DFT results

When a shorted capacitor of polar (Pca21) Hf0.5Zr0.5O2 (001) between W(110) electrodes (8 cation planes thick, ordered alloy, bcc W strained to fit the film, abrupt single-domain model, polarization counted from cubic fluorite, with 1 O removed for each outermost cation at its top interface, at the bottom electrode) is calculated with r2SCAN+rVV10 (remark: this method missed its lab check; includes any change in the interface's bonding), the Φ_n(P away from electrode) − Φ_n(P toward electrode) is -0.55 eV, the switching-induced shift of the electron injection barrier, extrapolated to a thick film (P away from minus toward the electrode) is -0.59 eV and the λ_eff is -0.048 Å.

We ran CCSD(T)//PBE0-D3(BJ) on the gas-phase reaction AlHI2 → AlI + HI (remark: the same calculation in ωB97M-V missed its lab check) and found that its ΔH_298K of reaction is 199.7 kJ/mol.

When the monoclinic P21/c polymorph of HfO₂ doped with aluminum (6.25% of metal sites, each cation plane normal to the polar phase's b axis filled before the adjacent one is started) and compensated by oxygen vacancies (1.56% of oxygen sites) (Hf₃₀Al₂O₆₃ supercell, cell shape and volume relaxed to zero stress) is calculated with HSE06 hybrid DFT (remark: not checked against measurements), the short lattice constant of the pseudocubic cell is 5.112 Å, the intermediate axis length of the pseudocubic unit cell is 5.150 Å and the longest pseudocubic axis is 5.306 Å.

When the band of the symmetric Si-C stretch of CH3 bonded to Si (mixed with the motion of the slab's own bonds; one mode per cell) at the reacting site after the step O-H* + SiMe3(OEt) → O-SiMe3* + EtOH on SiO₂ (amorphous, surface OH: 4.1 nm⁻²) (simulation cell of 1.5 nm²) is calculated with rev-vdW-DF2 (remark: such values missed their lab check in r2SCAN+rVV10; one small patch, and a learned potential made the glass; the product may have lower forms; less sure, as it couples to atoms that were held), the harmonic vibrational wavenumber ν̃ is 577 cm^-1.